DFT results

r²SCAN gives As substituting for Sn in Ti2NbSn [P42/mmc] (1 in 8) a lattice parameter a of 5.253 Å, a length of lattice vector c of 5.190 Å, an average bond length at the dopant site (12 nearest neighbors) of 2.822 Å and a lattice volume change on a per-atom basis of -1.324 %.